DFT results

* LiOH·H2O in C2/m: HSE computed direct band gap 6.88 eV
* As4CdGa2Ge in I-42m, #121: r2SCAN+rVV10 formation energy -0.3 eV/atom
* lithium cobalt fluoride Li2Co5F12 in P-1, #2: GGA-PBE formation energy -1.9 eV/atom
* B2 BeFe, non-spin-polarized: r²SCAN volume per atom 9 Å^3/atom
* hafnium cobalt silicide HfCo3Si2 in P6/mmm, #191: the learned potential PET-OMATPES, at its own relaxed structure and not DFT's mean atomic volume of the MLFF-optimized structure 12.34 Å^3/atom, MLIP formation energy (MLIP-relaxed structures) -0.586 eV/atom, formation energy with respect to competing phases, with relaxations and energies from the same ML interatomic potential 33 meV/atom
* CdCl2-type nickel chloride: r²SCAN net spin moment 0.0 μB per atom
* AgGaSiTe4 in I-4, #82: r²SCAN formation energy -0.2 eV/atom
* AlBS3 in Cc, #9: HSEsol net spin moment 0.0 μB per atom